Computed values

Q: What does the study of a molecule's splitting in DFT (r2SCAN, on a path from the gas that only a learned potential relaxed) give for a (101)-oriented Zr$_{4}$BN surface (#74) (remark: on (101))?
A: The r2SCAN E$_{act}$ for surface dissociation of H$_{2}$ (gas-phase initial state) is 0 eV.

Q: What does the study of doping limits (r2SCAN+rVV10, against HSE06's band edges) give for galenobismutite (PbBi$_{2}$S$_{4}$)?
A: The n-type doping limit below the conduction band minimum is 0.25 eV and the E$_{F}$ − E$_{V}$ at the p-type doping limit is 0.60 eV.

Q: What does DFT (r2SCAN) give for TiMo$_{7}$ (#123)?
A: The calculated density is 9.57 g/cm^3, the energy above the convex hull of competing phases is 5 meV/atom, the cohesive energy per atom is 5.60 eV atom⁻¹ and the total density of states (TDOS) at E$_{F}$ is 0.49 per eV per atom.

Task: estimate the DFT (r2SCAN) result for Ca$_{2}$Mn$_{2}$C$_{2}$N (#12).
Answer: calculated density 4.00 g/cm^3, energy above the convex hull of competing phases 68 meV/atom, cohesive energy per atom 4.78 eV atom⁻¹ and total density of states (TDOS) at E$_{F}$ 0.14 per eV per atom

Task: estimate the DFT (r2SCAN) result for Ca$_{5}$Ni$_{2}$Sb (#140).
Answer: G 20 GPa and modulus of elasticity 51 GPa

Task: estimate the DFT (r2SCAN) result for a neutral nitrogen-site vacancy (VN) in Ca$_{2}$InPN$_{4}$ (#31).
Answer: total magnetic moment change ΔM upon vacancy formation 0.00 μ_B

Task: estimate the DFT (PBEsol) result for BaSrZrNbO$_{6}$ (#99).
Answer: calculated density 6.08 g/cm^3, energy above the convex hull of competing phases 40 meV/atom and total density of states (TDOS) at E$_{F}$ 0.20 per eV per atom

Q: What does DFT (r2SCAN) give for BaPt$_{4}$In$_{4}$ (#137)?
A: The heat of formation is -0.69 eV atom⁻¹.

Task: estimate the HSEsol result for Ge$_{38}$Sb$_{7}$NI$_{8}$ (#146).
Answer: heat of formation -0.05 eV atom⁻¹

Task: estimate the r2SCAN+rVV10 result for a neutral tellurium-site vacancy (VTe) in Sc$_{5}$SbTe$_{4}$ (#87) (Te-rich chemical potentials).
Answer: ΔE$_{f}$ 3.06 eV

Task: estimate the r2SCAN+U result for manganocolumbite (manganese niobate).
Answer: E$_{f}$(V_O) at the surface 5.46 eV

Q: What does DFT (r2SCAN) give for Cu$_{2}$ZnSiTe$_{2}$S$_{2}$ (#42)?
A: The interband spacing to the next-higher band at the electron band edge is 1.74 eV, the minimum splitting between the top two valence bands near the VBM is 0.74 eV, the lowest hole effective mass in any crystal direction is 0.21 m_e, the hole effective mass in the heaviest direction is 3.11 m_e, the abs(E$_{v}$↑ − E$_{v}$↓) is 0.00 eV and the splitting between the top two valence bands at the VBM is 0.82 eV.

Task: estimate the DFT (r2SCAN) result for a (121)-oriented PbMgCdO$_{4}$ surface (#74) (on: cation) (remark: with the NH3 split).
Answer: E$_{ads}$(NH$_{3}$) on a metal or metalloid ion -1.91 eV

Q: What does optB86b-vdW give for HfTiSe$_{4}$ (#10)?
A: The magnetic moment is 0.00 μ_B/atom.

Q: What does r2SCAN+rVV10 give for a (111)-oriented Na$_{2}$In$_{2}$SiS$_{6}$ surface (#9)?
A: The E$_{surf}$ is 0.50 J m⁻².

Task: estimate the r2SCAN+rVV10 result for Ag2CdSiTeSe3 (Cm).
Answer: cell volume per atom 26.5 Å3/atom

Task: estimate the r2SCAN+rVV10 result for a (011)-oriented Sr$_{3}$Ge$_{2}$O$_{7}$ surface (#11) (remark: perhaps lowered by a distortion).
Answer: E$_{surf}$ 0.63 J m⁻²

Q: What does DFT (r2SCAN) give for Sr$_{2}$YSbO$_{6}$ (#14)?
A: The incompressibility is 145 GPa.

Task: estimate the DFT (r2SCAN) result for ilmenite-type zinc metatitanate (#148).
Answer: optical dielectric constant calculated with r2SCAN 5.31

Task: estimate the DFT (r2SCAN) result for BaNdCuTe$_{3}$ (#63).
Answer: heat of formation -1.49 eV atom⁻¹

Q: What does hybrid DFT (HSE06) give for CaBiMgTaO$_{6}$ (#7)?
A: The magnetic moment is 0.00 μ_B/atom.

Task: estimate the r2SCAN+rVV10 result for a (112)-oriented SrPd$_{2}$As$_{2}$ surface (#139).
Answer: E$_{surf}$ 0.91 J m⁻²

Q: What does hybrid DFT (HSE06) give for LiNd5S8 (I-4)?
A: The calculated density is 5.27 g/cm^3 and the energy above the convex hull of competing phases is 14 meV/atom.

Task: estimate the DFT (r2SCAN) result for a (211)-oriented Fe$_{3}$Co$_{4}$Al surface (#229).
Answer: E$_{surf}$ 2.90 J m⁻²

Q: What does DD-RSH-CAM, as a correction to r2SCAN+rVV10 give for the (110) surface plane of LaP$_{3}$O$_{9}$ (lanthanum metaphosphate) (#20)?
A: The depth of the valence band maximum below the vacuum level from DD-RSH-CAM is 9.46 eV and the E$_{vac}$ − E$_{CBM}$ (DD-RSH-CAM) is -0.72 eV.

Task: estimate the DFT (r2SCAN) result for Zr$_{6}$TlAl (#123).
Answer: G 54 GPa and modulus of elasticity 138 GPa

Q: What does DFT (r2SCAN) give for MgHgSi$_{2}$As$_{4}$ (#82)?
A: The theoretical direct gap E$_{g}$^dir is 1.14 eV and the theoretical electronic band gap E$_{g}$ with SOC included is 1.08 eV.

Q: What does hybrid DFT (HSE06) give for Mg$_{2}$SnGeN$_{4}$ (#31)?
A: The theoretical direct gap E$_{g}$^dir is 2.73 eV and the theoretical electronic band gap E$_{g}$ with SOC included is 2.73 eV.

Q: What does r2SCAN+rVV10 give for Mg3SeS2 (Cc)?
A: The incompressibility is 57 GPa.

Q: What does DD-r2SCANH with spin-orbit coupling give for In$_{2}$TeS$_{4}$ (#132)?
A: The theoretical E$_{gap}$ is 2.42 eV.

Task: estimate the DFT (r2SCAN) result for a (001)-oriented Cs$_{3}$Au surface (#12) (remark: on (001), next to Au and Cs).
Answer: r2SCAN E$_{act}$ for surface dissociation of H$_{2}$ (gas-phase initial state) 0.695 eV, E$_{FS}$(H$_{2}$ dissociation, adjacent fragments, r²SCAN) 0.17 eV and r2SCAN transition-state energy for H$_{2}$ dissociation 0.69 eV

Q: What does r2SCAN+rVV10 give for a (001)-oriented CeNBr surface (#129)?
A: The ionization potential (IP) is 6.63 eV.